Calculated properties

ZrSi4C5 (R3m, No. 160), on the lattice of TiSi4C5 / optB88-vdW / theoretical smallest direct gap: 0.700 eV
Hf2Zr2S7Se (P3m1, No. 156), +2% uniaxial strain along [0001] / HSE06+D3 / theoretical smallest direct gap: 1.845 eV / hole mass (harmonic mean over directions): 0.324 m_e / energy relative to the unstrained cell: 0.409 meV/atom / uniaxial stress, positive in tension: 0.390 GPa
Ga2Al4AsP5 (P3m1) / r2SCAN+D3(BJ) / theoretical smallest direct gap: 2.233 eV
Se2S (P21, No. 4), at 2 GPa / HSE06+D3 / theoretical smallest direct gap: 2.255 eV / hole mass (harmonic mean over directions): 0.998 m_e
YSiNO2 (Imma, No. 74) / DFT-HSE06 / theoretical smallest direct gap: 3.806 eV
C6H12N4O8Ge (P-1, No. 2) / MS1 / theoretical smallest direct gap: 3.582 eV
C4Si (R3m, No. 160), +1.2% uniaxial strain along [0001] / DFT-HSE06 / theoretical smallest direct gap: 4.263 eV
triclinic magnesium pyrovanadate, +1% uniaxial strain along [010], other dimensions held / DFT-HSE06 / theoretical smallest direct gap: 4.617 eV / hole mass (harmonic mean over directions): 3.267 m_e / energy relative to the unstrained cell: 0.516 meV/atom / uniaxial stress, positive in tension: 1.352 GPa